Relaxed structures from a DFT study of the reaction N-H* + AlHMe2 → N-AlMe2* + H2 (first ligand exchange) on AlN(10-10), with one NH2 on each top Al and one H on each top N

They can include metastable forms and reference structures, such as a clean host or a free molecule. Learned potentials proposed many of the starting structures, and made any amorphous part.

A slab (Al49C2H43N60), relaxed in r2SCAN+rVV10 with the first 72 atoms held:
154
Lattice="10.556 0 0 -4.6852 8.7729 0 0 0 30" pbc="T T F"
H 1.182 0.505 6
H 3.919 1.971 6
H 6.657 3.428 6
H -1.161 4.895 6
H 1.577 6.352 6
H 4.315 7.818 6
H 2.739 0.37 6.476
H 5.476 1.83 6.475
H 8.215 3.294 6.476
H 0.396 4.754 6.476
H 3.135 6.218 6.476
H 5.872 7.679 6.476
N 1.778 0.233 6.77
N 4.515 1.695 6.77
N 7.253 3.156 6.771
N -0.566 4.62 6.77
N 2.173 6.081 6.771
N 4.91 7.544 6.77
H 8.093 1.277 7.665
H 0.274 2.738 7.665
H 3.012 4.201 7.665
H 5.75 5.662 7.665
H -2.068 7.125 7.665
H 0.67 8.586 7.665
Al 1.391 0.721 8.49
Al 4.128 2.183 8.49
Al 6.866 3.645 8.49
Al -0.952 5.107 8.49
Al 1.786 6.569 8.49
Al 4.524 8.031 8.49
N 8.298 0.921 8.607
N 0.48 2.384 8.607
N 3.218 3.846 8.607
N 5.956 5.308 8.607
N -1.863 6.77 8.607
N 0.875 8.232 8.607
N 3.023 0.95 9.423
N 5.761 2.412 9.423
N -2.057 3.875 9.423
N 0.681 5.337 9.423
N 3.418 6.799 9.423
N -4.4 8.261 9.423
Al 6.633 0.752 9.457
Al 9.371 2.214 9.457
Al 1.553 3.676 9.457
Al 4.29 5.138 9.457
Al 7.028 6.6 9.457
Al -0.79 8.062 9.457
Al 0.003 0.001 11.213
N 6.924 0.212 11.232
Al 2.741 1.463 11.213
N -0.894 1.674 11.232
Al 5.479 2.925 11.213
N 1.843 3.136 11.232
Al -2.339 4.387 11.213
N 4.581 4.598 11.232
Al 0.398 5.849 11.213
N -3.237 6.06 11.232
Al 3.136 7.311 11.213
N -0.499 7.522 11.232
Al 5.278 0.001 12.131
N 1.648 0.213 12.116
Al 8.016 1.463 12.131
N 4.386 1.676 12.116
Al 0.198 2.925 12.131
N 7.124 3.138 12.116
Al 2.936 4.387 12.131
N -0.694 4.6 12.116
Al 5.673 5.849 12.131
N 2.043 6.062 12.116
Al -2.145 7.311 12.131
N 4.781 7.524 12.116
Al 1.37 0.732 13.907
N 8.293 0.943 13.92
Al 4.107 2.196 13.907
N 0.476 2.405 13.92
Al 6.846 3.657 13.906
N 3.212 3.869 13.921
Al -0.973 5.116 13.905
N 5.951 5.33 13.917
Al 1.766 6.58 13.906
N -1.867 6.791 13.918
Al 4.505 8.044 13.906
N 0.871 8.254 13.918
Al 6.646 0.734 14.818
N 3.017 0.943 14.807
Al -1.169 2.191 14.825
N 5.754 2.408 14.806
Al 1.567 3.65 14.827
N -2.062 3.866 14.804
Al 4.307 5.119 14.822
N 0.674 5.327 14.804
Al -3.514 6.579 14.818
N 3.412 6.795 14.803
Al -0.777 8.042 14.815
N -4.406 8.255 14.808
Al -0.01 0.024 16.588
N 6.914 0.218 16.611
Al 2.733 1.482 16.586
N -0.894 1.675 16.613
Al 5.466 2.95 16.584
N 1.846 3.129 16.618
Al -2.351 4.402 16.581
N 4.585 4.602 16.609
Al 0.377 5.864 16.576
N 7.318 6.055 16.599
Al 3.129 7.344 16.575
N -0.501 7.525 16.606
N 1.664 0.186 17.427
N 4.4 1.658 17.433
N 7.134 3.114 17.428
N -0.682 4.568 17.436
N 2.05 6.052 17.4
N 4.794 7.505 17.43
Al 8.028 1.441 17.548
Al 2.948 4.371 17.534
Al 5.683 5.829 17.547
Al -2.139 7.276 17.53
Al 0.589 8.763 17.513
Al 0.217 2.895 17.567
H 1.528 0.458 18.404
H 4.184 2.022 18.374
H 6.985 3.487 18.373
H -0.843 4.96 18.373
H 1.922 6.293 18.383
H 4.564 7.846 18.373
N -1.84 6.7 19.236
N 8.269 0.852 19.263
N 0.419 2.422 19.312
N 3.189 3.931 19.271
N 5.962 5.31 19.267
N 0.773 8.282 19.341
H -2.449 5.944 19.538
H 0.359 7.357 19.488
H 9.201 1.082 19.606
H 1.761 8.232 19.604
H 1.213 1.955 19.733
H 5.483 4.518 19.672
H 2.417 3.493 19.755
H 3.637 4.568 19.912
H 7.628 1.165 19.983
H -0.079 2.902 20.05
H 6.13 5.976 20.009
H -1.828 7.376 19.992
H 3.084 0.833 20.068
H 5.994 2.629 20.207
Al 4.529 0.535 20.791
C 5.618 2.153 21.118
H 5.028 2.915 21.639
H 6.487 1.949 21.754
H -0.77 7.089 22.056
C -0.29 8.043 22.299
H 0.703 7.8 22.696
H -0.854 8.47 23.135

A slab (Al49C2H43N60), relaxed in r2SCAN+rVV10 with the first 72 atoms held:
154
Lattice="10.556 0 0 -4.6852 8.7729 0 0 0 30" pbc="T T F"
H 1.182 0.505 6
H 3.919 1.971 6
H 6.657 3.428 6
H -1.161 4.895 6
H 1.577 6.352 6
H 4.315 7.818 6
H 2.739 0.37 6.476
H 5.476 1.83 6.475
H 8.215 3.294 6.476
H 0.396 4.754 6.476
H 3.135 6.218 6.476
H 5.872 7.679 6.476
N 1.778 0.233 6.77
N 4.515 1.695 6.77
N 7.253 3.156 6.771
N -0.566 4.62 6.77
N 2.173 6.081 6.771
N 4.91 7.544 6.77
H 8.093 1.277 7.665
H 0.274 2.738 7.665
H 3.012 4.201 7.665
H 5.75 5.662 7.665
H -2.068 7.125 7.665
H 0.67 8.586 7.665
Al 1.391 0.721 8.49
Al 4.128 2.183 8.49
Al 6.866 3.645 8.49
Al -0.952 5.107 8.49
Al 1.786 6.569 8.49
Al 4.524 8.031 8.49
N 8.298 0.921 8.607
N 0.48 2.384 8.607
N 3.218 3.846 8.607
N 5.956 5.308 8.607
N -1.863 6.77 8.607
N 0.875 8.232 8.607
N 3.023 0.95 9.423
N 5.761 2.412 9.423
N -2.057 3.875 9.423
N 0.681 5.337 9.423
N 3.418 6.799 9.423
N -4.4 8.261 9.423
Al 6.633 0.752 9.457
Al 9.371 2.214 9.457
Al 1.553 3.676 9.457
Al 4.29 5.138 9.457
Al 7.028 6.6 9.457
Al -0.79 8.062 9.457
Al 0.003 0.001 11.213
N 6.924 0.212 11.232
Al 2.741 1.463 11.213
N -0.894 1.674 11.232
Al 5.479 2.925 11.213
N 1.843 3.136 11.232
Al -2.339 4.387 11.213
N 4.581 4.598 11.232
Al 0.398 5.849 11.213
N -3.237 6.06 11.232
Al 3.136 7.311 11.213
N -0.499 7.522 11.232
Al 5.278 0.001 12.131
N 1.648 0.213 12.116
Al 8.016 1.463 12.131
N 4.386 1.676 12.116
Al 0.198 2.925 12.131
N 7.124 3.138 12.116
Al 2.936 4.387 12.131
N -0.694 4.6 12.116
Al 5.673 5.849 12.131
N 2.043 6.062 12.116
Al -2.145 7.311 12.131
N 4.781 7.524 12.116
Al 1.37 0.73 13.905
N 8.295 0.945 13.917
Al 4.107 2.193 13.905
N 0.478 2.406 13.922
Al 6.847 3.658 13.904
N 3.213 3.867 13.922
Al -0.973 5.116 13.907
N 5.953 5.331 13.918
Al 1.764 6.58 13.906
N -1.864 6.791 13.919
Al 4.503 8.043 13.904
N 0.87 8.254 13.92
Al 6.65 0.732 14.818
N 3.016 0.941 14.807
Al -1.17 2.193 14.822
N 5.754 2.408 14.801
Al 1.569 3.652 14.825
N -2.066 3.867 14.808
Al 4.306 5.122 14.815
N 0.675 5.326 14.808
Al -3.509 6.58 14.821
N 3.409 6.792 14.801
Al -0.773 8.038 14.826
N -4.406 8.253 14.801
Al -0.011 0.019 16.577
N 6.933 0.218 16.602
Al 2.72 1.468 16.582
N -0.888 1.677 16.606
Al 5.466 2.952 16.57
N 1.853 3.132 16.627
Al -2.353 4.409 16.587
N 4.584 4.609 16.607
Al 0.384 5.865 16.584
N -3.228 6.065 16.608
Al 3.123 7.339 16.577
N -0.491 7.521 16.616
N 1.653 0.18 17.435
N 4.39 1.657 17.401
N 7.124 3.117 17.431
N -0.684 4.568 17.427
N 2.059 6.04 17.424
N 4.788 7.502 17.416
Al 8.035 1.442 17.547
Al 0.21 2.899 17.547
Al 2.949 4.378 17.514
Al 5.696 5.849 17.534
Al 0.623 8.758 17.536
Al -2.12 7.287 17.565
H 4.57 7.882 18.349
H 1.427 0.535 18.374
H 4.321 1.898 18.389
H 6.935 3.418 18.392
H -0.848 4.893 18.387
H 1.821 6.334 18.382
N 8.411 0.929 19.24
N 0.515 2.351 19.267
N 5.935 5.364 19.284
N -1.811 6.794 19.284
N 0.921 8.52 19.296
N 3.296 4.036 19.354
H 4.294 4.273 19.507
H 9.342 1.025 19.62
H 3.232 3.061 19.631
H 6.903 5.317 19.587
H 1.383 2.588 19.723
H -0.889 6.618 19.663
H 1.797 8.223 19.698
H -0.191 2.614 19.946
H 0.181 8.288 19.941
H 7.736 0.958 19.989
H 0.889 5.431 20.026
H 5.448 5.892 20.001
H -2.432 7.014 20.049
H 3.694 7.228 20.383
Al 2.274 5.013 20.784
C 3.365 6.609 21.227
H 4.263 6.343 21.799
H 2.791 7.281 21.876
H 1.466 2.817 22.01
C 2.082 3.692 22.239
H 3.061 3.315 22.557
H 1.634 4.152 23.126

A slab (Al49C2H43N60), relaxed in r2SCAN+rVV10 with the first 72 atoms held:
154
Lattice="10.556 0 0 -4.6852 8.7729 0 0 0 30" pbc="T T F"
H 1.182 0.505 6
H 3.92 1.971 6
H 6.657 3.428 6
H -1.161 4.895 6
H 1.577 6.352 6
H 4.315 7.818 6
H 2.739 0.37 6.476
H 5.476 1.83 6.475
H 8.215 3.294 6.476
H 0.396 4.754 6.476
H 3.135 6.218 6.476
H 5.872 7.679 6.476
N 1.778 0.233 6.77
N 4.515 1.695 6.77
N 7.253 3.156 6.77
N -0.566 4.62 6.77
N 2.173 6.081 6.771
N 4.91 7.544 6.77
H 8.093 1.277 7.665
H 0.274 2.738 7.665
H 3.012 4.201 7.665
H 5.75 5.662 7.665
H -2.068 7.125 7.665
H 0.67 8.586 7.665
Al 1.391 0.721 8.49
Al 4.128 2.183 8.49
Al 6.866 3.645 8.49
Al -0.952 5.107 8.49
Al 1.786 6.569 8.49
Al 4.524 8.031 8.49
N 8.298 0.921 8.608
N 0.48 2.384 8.607
N 3.218 3.846 8.607
N 5.956 5.308 8.607
N -1.863 6.77 8.607
N 0.875 8.232 8.607
N 3.023 0.95 9.423
N 5.761 2.412 9.423
N -2.057 3.875 9.423
N 0.681 5.337 9.423
N 3.418 6.799 9.423
N -4.4 8.261 9.423
Al 6.633 0.752 9.457
Al 9.371 2.214 9.457
Al 1.553 3.676 9.457
Al 4.29 5.138 9.457
Al 7.028 6.6 9.457
Al -0.79 8.062 9.457
Al 0.003 0.001 11.213
N 6.924 0.212 11.232
Al 2.741 1.463 11.213
N -0.894 1.674 11.232
Al 5.479 2.925 11.213
N 1.844 3.136 11.232
Al -2.339 4.387 11.213
N 4.581 4.598 11.232
Al 0.398 5.849 11.213
N -3.237 6.06 11.232
Al 3.136 7.311 11.213
N -0.499 7.522 11.232
Al 5.278 0.001 12.131
N 1.648 0.214 12.116
Al 8.016 1.463 12.131
N 4.386 1.676 12.116
Al 0.198 2.925 12.131
N 7.124 3.138 12.116
Al 2.936 4.387 12.131
N -0.694 4.6 12.116
Al 5.673 5.849 12.131
N 2.043 6.062 12.116
Al -2.145 7.311 12.131
N 4.781 7.524 12.116
Al 1.369 0.732 13.906
N 8.294 0.943 13.919
Al 4.108 2.196 13.907
N 0.475 2.406 13.921
Al 6.846 3.657 13.907
N 3.212 3.868 13.921
Al -0.972 5.117 13.907
N 5.951 5.331 13.92
Al 1.766 6.581 13.904
N -1.866 6.791 13.919
Al 4.505 8.043 13.906
N 0.871 8.254 13.918
Al 6.647 0.735 14.815
N 3.017 0.944 14.804
Al -1.171 2.192 14.823
N 5.753 2.408 14.808
Al 1.569 3.652 14.827
N -2.063 3.867 14.805
Al 4.306 5.116 14.824
N 0.676 5.33 14.806
Al -3.512 6.579 14.822
N 3.41 6.792 14.804
Al -0.777 8.043 14.815
N -4.406 8.255 14.807
Al -0.001 0.026 16.587
N 6.918 0.216 16.605
Al 2.722 1.478 16.582
N 9.66 1.674 16.609
Al 5.471 2.955 16.588
N 1.845 3.131 16.618
Al 8.2 4.402 16.583
N 4.58 4.601 16.611
Al 0.381 5.87 16.576
N -3.234 6.06 16.607
Al 3.129 7.339 16.575
N -0.497 7.529 16.608
N 1.666 0.188 17.434
N 4.396 1.662 17.423
N 7.137 3.107 17.437
N -0.685 4.582 17.419
N 2.056 6.047 17.425
N 4.793 7.507 17.418
Al 8.033 1.439 17.547
Al 5.688 5.831 17.545
Al -2.139 7.286 17.547
Al 0.597 8.766 17.5
Al 0.205 2.902 17.555
Al 2.945 4.36 17.552
H 1.466 0.557 18.377
H 4.201 1.897 18.404
H 6.944 3.515 18.366
H -0.818 4.922 18.376
H 1.897 6.328 18.392
H 4.579 7.808 18.374
N 5.965 5.267 19.248
N 8.257 0.835 19.263
N 0.437 2.349 19.271
N 3.11 4.023 19.321
N -1.799 6.779 19.268
N 0.828 8.339 19.336
H 0.386 7.434 19.524
H 1.83 8.285 19.549
H 9.208 0.779 19.61
H -2.254 5.951 19.634
H 1.244 2.744 19.74
H 5.184 4.759 19.652
H 3.278 3.136 19.781
H -0.339 2.401 19.916
H 7.711 1.263 20.002
H 2.953 4.721 20.033
H 6.342 5.879 19.959
H -1.846 7.479 20
H 3.326 1.142 20.052
H 6.194 2.827 20.402
Al 4.7 0.653 20.804
C 5.866 2.194 21.232
H 6.76 1.9 21.795
H 5.309 2.861 21.902
H -0.879 7.29 22.056
C -0.269 8.167 22.294
H 0.69 7.785 22.665
H -0.749 8.659 23.146

A slab (Al48H36N60), relaxed in r2SCAN+rVV10 with the first 72 atoms held:
144
Lattice="10.556 0 0 -4.6852 8.7729 0 0 0 30" pbc="T T F"
H 1.182 0.505 6
H 3.92 1.971 6
H 6.657 3.428 6
H -1.161 4.895 6
H 1.577 6.352 6
H 4.315 7.818 6
H 2.739 0.37 6.476
H 5.476 1.83 6.475
H 8.215 3.294 6.476
H 0.396 4.754 6.476
H 3.135 6.218 6.476
H 5.872 7.679 6.476
N 1.778 0.233 6.77
N 4.515 1.695 6.77
N 7.253 3.156 6.77
N -0.566 4.62 6.77
N 2.173 6.081 6.771
N 4.91 7.544 6.77
H 8.093 1.277 7.665
H 0.274 2.738 7.665
H 3.012 4.201 7.665
H 5.75 5.662 7.665
H -2.068 7.125 7.665
H 0.67 8.586 7.665
Al 1.391 0.721 8.49
Al 4.128 2.183 8.49
Al 6.866 3.645 8.49
Al -0.952 5.107 8.49
Al 1.786 6.569 8.49
Al 4.524 8.031 8.49
N 8.298 0.921 8.608
N 0.48 2.384 8.607
N 3.218 3.846 8.607
N 5.956 5.308 8.607
N -1.863 6.77 8.607
N 0.875 8.232 8.607
N 3.023 0.95 9.423
N 5.761 2.412 9.423
N -2.057 3.875 9.423
N 0.681 5.337 9.423
N 3.418 6.799 9.423
N -4.4 8.261 9.423
Al 6.633 0.752 9.457
Al 9.371 2.214 9.457
Al 1.553 3.676 9.457
Al 4.29 5.138 9.457
Al 7.028 6.6 9.457
Al -0.79 8.062 9.457
Al 0.003 0.001 11.213
N 6.924 0.212 11.232
Al 2.741 1.463 11.213
N -0.894 1.674 11.232
Al 5.479 2.925 11.213
N 1.844 3.136 11.232
Al -2.339 4.387 11.213
N 4.581 4.598 11.232
Al 0.398 5.849 11.213
N -3.237 6.06 11.232
Al 3.136 7.311 11.213
N -0.499 7.522 11.232
Al 5.278 0.001 12.131
N 1.648 0.214 12.116
Al 8.016 1.463 12.131
N 4.386 1.676 12.116
Al 0.198 2.925 12.131
N 7.124 3.138 12.116
Al 2.936 4.387 12.131
N -0.694 4.6 12.116
Al 5.673 5.849 12.131
N 2.043 6.062 12.116
Al -2.145 7.311 12.131
N 4.781 7.524 12.116
Al 1.369 0.732 13.906
N 8.295 0.945 13.92
Al 4.107 2.194 13.905
N 0.477 2.406 13.92
Al 6.845 3.656 13.906
N 3.215 3.869 13.92
Al -0.973 5.118 13.905
N 5.952 5.331 13.92
Al 1.764 6.58 13.906
N -1.866 6.793 13.92
Al 4.502 8.043 13.905
N 0.872 8.255 13.92
Al 6.65 0.732 14.822
N 3.015 0.943 14.804
Al -1.168 2.194 14.822
N 5.753 2.405 14.804
Al 1.57 3.656 14.822
N -2.065 3.867 14.805
Al 4.307 5.118 14.822
N 0.672 5.329 14.804
Al -3.511 6.58 14.822
N 3.411 6.792 14.804
Al -0.773 8.043 14.822
N -4.408 8.253 14.805
Al 10.542 0.021 16.579
N 6.932 0.219 16.612
Al 2.724 1.484 16.579
N -0.886 1.681 16.612
Al 5.461 2.945 16.579
N 1.852 3.144 16.612
Al 8.199 4.408 16.579
N 4.589 4.605 16.612
Al 0.381 5.87 16.579
N -3.229 6.068 16.612
Al 3.119 7.332 16.579
N -0.491 7.529 16.612
N 1.651 0.191 17.427
N 4.389 1.653 17.43
N 7.126 3.115 17.427
N -0.691 4.577 17.43
N 2.046 6.04 17.426
N 4.784 7.501 17.43
Al 8.036 1.454 17.543
Al 0.219 2.913 17.546
Al 2.956 4.379 17.543
Al 5.695 5.836 17.546
Al -2.125 7.303 17.543
Al 0.614 8.761 17.545
H 1.444 0.551 18.368
H 4.183 2.004 18.373
H 6.919 3.474 18.368
H -0.897 4.93 18.373
H 1.84 6.4 18.367
H 4.578 7.852 18.374
N 8.41 0.974 19.269
N 0.61 2.415 19.262
N 3.331 3.899 19.268
N 6.086 5.337 19.263
N -1.749 6.823 19.268
N 1.005 8.265 19.262
H 9.373 1.091 19.565
H 1.568 2.574 19.559
H 4.294 4.019 19.565
H 7.045 5.496 19.558
H -0.786 6.943 19.565
H 1.964 8.424 19.557
H 7.819 1.28 20.03
H 0.007 2.674 20.032
H 2.739 4.202 20.03
H 5.485 5.599 20.033
H -2.341 7.126 20.03
H 0.404 8.521 20.034

A slab (Al48H36N60), relaxed in r2SCAN+rVV10 with the first 72 atoms held:
144
Lattice="10.556 0 0 -4.6852 8.7729 0 0 0 30" pbc="T T F"
H 1.182 0.505 6
H 3.92 1.971 6
H 6.657 3.428 6
H -1.161 4.895 6
H 1.577 6.352 6
H 4.315 7.818 6
H 2.739 0.37 6.476
H 5.476 1.83 6.475
H 8.215 3.294 6.476
H 0.396 4.754 6.476
H 3.135 6.218 6.476
H 5.872 7.679 6.476
N 1.778 0.233 6.77
N 4.515 1.695 6.77
N 7.253 3.156 6.77
N -0.566 4.62 6.77
N 2.173 6.081 6.771
N 4.91 7.544 6.77
H 8.093 1.277 7.665
H 0.274 2.738 7.665
H 3.012 4.201 7.665
H 5.75 5.662 7.665
H -2.068 7.125 7.665
H 0.67 8.586 7.665
Al 1.391 0.721 8.49
Al 4.128 2.183 8.49
Al 6.866 3.645 8.49
Al -0.952 5.107 8.49
Al 1.786 6.569 8.49
Al 4.524 8.031 8.49
N 8.298 0.921 8.608
N 0.48 2.384 8.607
N 3.218 3.846 8.607
N 5.956 5.308 8.607
N -1.863 6.77 8.607
N 0.875 8.232 8.607
N 3.023 0.95 9.423
N 5.761 2.412 9.423
N -2.057 3.875 9.423
N 0.681 5.337 9.423
N 3.418 6.799 9.423
N -4.4 8.261 9.423
Al 6.633 0.752 9.457
Al 9.371 2.214 9.457
Al 1.553 3.676 9.457
Al 4.29 5.138 9.457
Al 7.028 6.6 9.457
Al -0.79 8.062 9.457
Al 0.003 0.001 11.213
N 6.924 0.212 11.232
Al 2.741 1.463 11.213
N -0.894 1.674 11.232
Al 5.479 2.925 11.213
N 1.844 3.136 11.232
Al -2.339 4.387 11.213
N 4.581 4.598 11.232
Al 0.398 5.849 11.213
N -3.237 6.06 11.232
Al 3.136 7.311 11.213
N -0.499 7.522 11.232
Al 5.278 0.001 12.131
N 1.648 0.214 12.116
Al 8.016 1.463 12.131
N 4.386 1.676 12.116
Al 0.198 2.925 12.131
N 7.124 3.138 12.116
Al 2.936 4.387 12.131
N -0.694 4.6 12.116
Al 5.673 5.849 12.131
N 2.043 6.062 12.116
Al -2.145 7.311 12.131
N 4.781 7.524 12.116
Al 1.37 0.732 13.906
N 8.294 0.944 13.919
Al 4.107 2.196 13.905
N 0.476 2.406 13.92
Al 6.846 3.657 13.906
N 3.213 3.869 13.921
Al -0.973 5.118 13.906
N 5.951 5.33 13.921
Al 1.765 6.58 13.906
N -1.868 6.792 13.919
Al 4.504 8.042 13.906
N 0.871 8.254 13.919
Al 6.649 0.733 14.819
N 3.017 0.945 14.805
Al -1.17 2.193 14.822
N 5.753 2.406 14.806
Al 1.568 3.655 14.824
N -2.064 3.867 14.806
Al 4.306 5.116 14.825
N 0.673 5.329 14.803
Al -3.512 6.579 14.823
N 3.413 6.792 14.804
Al -0.777 8.042 14.819
N -4.406 8.254 14.805
Al -0.006 0.024 16.581
N 6.928 0.22 16.606
Al 2.723 1.484 16.58
N -0.892 1.677 16.61
Al 5.469 2.948 16.581
N 1.847 3.139 16.615
Al 8.199 4.405 16.582
N 4.582 4.597 16.618
Al 0.382 5.871 16.578
N -3.237 6.061 16.612
Al 3.123 7.334 16.578
N -0.505 7.525 16.606
N 1.663 0.194 17.432
N 4.396 1.652 17.424
N 7.129 3.114 17.433
N -0.689 4.58 17.427
N 2.053 6.036 17.422
N 4.791 7.508 17.424
Al 8.032 1.448 17.545
Al 0.207 2.906 17.546
Al 2.947 4.373 17.549
Al 5.687 5.834 17.548
Al -2.139 7.292 17.544
Al 0.614 8.738 17.529
H 1.84 6.445 18.343
H 1.434 0.566 18.366
H 4.253 1.891 18.405
H 6.946 3.509 18.368
H -0.831 4.945 18.375
H 4.569 7.83 18.373
N 0.887 8.238 19.243
N 8.334 0.94 19.273
N 0.537 2.371 19.264
N 3.138 4.029 19.33
N 5.954 5.278 19.272
N -1.87 6.768 19.275
H 9.287 0.96 19.612
H 1.399 2.781 19.616
H -2.394 5.974 19.62
H 5.099 4.881 19.652
H 3.662 3.318 19.817
H 0.262 7.634 19.756
H 1.74 8.415 19.752
H 6.277 5.965 19.942
H 7.741 1.273 20.022
H -0.171 2.521 19.971
H 2.694 4.615 20.023
H -1.829 7.449 20.021

A slab (Al49C2H41N60), relaxed in r2SCAN+rVV10 with the first 72 atoms held:
152
Lattice="10.556 0 0 -4.6852 8.7729 0 0 0 30" pbc="T T F"
H 1.182 0.505 6
H 3.919 1.971 6
H 6.657 3.428 6
H -1.161 4.895 6
H 1.577 6.352 6
H 4.315 7.818 6
H 2.739 0.37 6.476
H 5.476 1.83 6.475
H 8.215 3.294 6.476
H 0.396 4.754 6.475
H 3.135 6.218 6.476
H 5.872 7.679 6.476
N 1.778 0.233 6.77
N 4.515 1.695 6.77
N 7.253 3.156 6.771
N -0.566 4.62 6.77
N 2.173 6.081 6.771
N 4.91 7.544 6.77
H 8.093 1.277 7.665
H 0.274 2.738 7.665
H 3.012 4.201 7.665
H 5.75 5.662 7.665
H -2.068 7.125 7.665
H 0.67 8.586 7.665
Al 1.391 0.721 8.49
Al 4.128 2.183 8.49
Al 6.866 3.645 8.49
Al -0.952 5.107 8.49
Al 1.786 6.569 8.49
Al 4.524 8.031 8.49
N 8.298 0.921 8.607
N 0.48 2.384 8.607
N 3.218 3.846 8.607
N 5.956 5.308 8.607
N -1.863 6.77 8.607
N 0.875 8.232 8.607
N 3.023 0.95 9.423
N 5.761 2.412 9.423
N -2.057 3.875 9.423
N 0.681 5.337 9.423
N 3.418 6.799 9.423
N -4.4 8.261 9.423
Al 6.633 0.752 9.457
Al 9.371 2.214 9.457
Al 1.553 3.676 9.457
Al 4.29 5.138 9.457
Al 7.028 6.6 9.457
Al -0.79 8.062 9.457
Al 0.003 0.001 11.213
N 6.924 0.212 11.232
Al 2.741 1.463 11.213
N -0.894 1.674 11.232
Al 5.479 2.925 11.213
N 1.843 3.136 11.232
Al -2.339 4.387 11.213
N 4.581 4.598 11.232
Al 0.398 5.849 11.213
N -3.237 6.06 11.232
Al 3.136 7.311 11.213
N -0.499 7.522 11.232
Al 5.278 0.001 12.131
N 1.648 0.213 12.116
Al 8.016 1.463 12.131
N 4.386 1.676 12.116
Al 0.198 2.925 12.131
N 7.124 3.138 12.116
Al 2.936 4.387 12.131
N -0.694 4.6 12.116
Al 5.673 5.849 12.131
N 2.043 6.062 12.116
Al -2.145 7.311 12.131
N 4.781 7.524 12.116
Al 1.369 0.732 13.904
N 8.294 0.942 13.917
Al 4.109 2.193 13.902
N 0.475 2.407 13.921
Al 6.847 3.657 13.904
N 3.214 3.867 13.919
Al -0.966 5.122 13.91
N 5.951 5.331 13.921
Al 1.766 6.58 13.911
N -1.866 6.791 13.917
Al 4.497 8.039 13.909
N 0.872 8.253 13.92
Al 6.654 0.726 14.818
N 3.017 0.939 14.796
Al 9.382 2.194 14.818
N 5.757 2.403 14.796
Al 1.566 3.661 14.82
N -2.06 3.871 14.8
Al 4.302 5.122 14.82
N 0.677 5.335 14.822
Al -3.511 6.583 14.818
N 3.406 6.793 14.822
Al -0.774 8.034 14.818
N 6.145 8.253 14.8
Al 10.535 0.024 16.57
N 6.933 0.2 16.61
Al 2.726 1.493 16.565
N 9.643 1.671 16.609
Al 5.459 2.953 16.565
N 1.837 3.147 16.607
Al -2.349 4.419 16.57
N 4.578 4.611 16.608
Al 0.433 5.867 16.623
N -3.221 6.076 16.609
Al 3.099 7.29 16.622
N -0.492 7.51 16.609
N 1.645 0.209 17.4
N 4.404 1.639 17.397
N 7.127 3.137 17.4
N -0.684 4.578 17.43
N 4.792 7.502 17.43
Al 7.998 1.465 17.536
Al 0.206 2.888 17.53
Al 2.941 4.378 17.54
Al 5.7 5.823 17.53
Al -2.135 7.329 17.536
Al 0.602 8.758 17.486
N 2.046 6.054 17.572
H 1.469 0.611 18.334
H 4.181 2.056 18.316
H 6.89 3.507 18.334
H -0.835 4.847 18.403
H 4.651 7.777 18.403
N 0.458 2.276 19.235
N 3.292 3.725 19.201
N 6.071 5.275 19.235
N 8.026 1.176 19.335
N -1.909 7.145 19.335
N 0.889 8.223 19.263
Al 1.81 6.497 19.449
H -0.349 1.766 19.582
H 6.946 5.66 19.58
H 6.14 0.174 19.712
H 2.656 3.165 19.748
H 4.111 3.945 19.746
H -0.026 8.159 19.715
H 8.309 0.363 19.861
H -1.39 6.458 19.86
H 8.029 1.971 19.96
H 0.725 2.914 19.973
H 5.394 5.411 19.974
H -2.572 7.583 19.96
H -0.242 4.839 20.276
H 4.33 7.282 20.275
C 0.617 5.416 20.63
C 3.373 6.888 20.628
H 1.248 4.702 21.171
H 3.616 5.967 21.17
H 0.232 6.1 21.398
H 3.017 7.588 21.397
